Calculated properties

[vdW-DF-cx] GeY3SbS7 (space group P3m1) (remark: doubtful: it includes the strain energy of another functional's geometry): formation energy from the elements = -1.56 eV per atom
[DFT-r2SCAN] Al6PAs5 (space group P3m1): formation energy from the elements = -0.65 eV per atom
[PET-OMat-S (machine-learned potential)] WCu (space group Cmme, No. 67): formation energy from the elements = 0.23 eV per atom
[DFT-PBEsol] TiHfCSi (space group R3m, No. 160): formation energy from the elements = -0.76 eV per atom
[MACE-MPA-0 (machine-learned potential)] GdTlSeTe (space group R3m, No. 160): formation energy from the elements = -1.25 eV per atom
[DFT (LDA)] LaTaCoAu (space group Amm2, No. 38) (remark: doubtful: it includes the strain energy of another functional's geometry): formation energy from the elements = -0.02 eV per atom
[DFT-PBEsol] MgHgAs2O7 (space group C2, No. 5): formation energy from the elements = -1.39 eV per atom
[SevenNet-l3i5 (machine-learned potential)] HfSi2O6 (space group C2, No. 5): formation energy from the elements = -2.97 eV per atom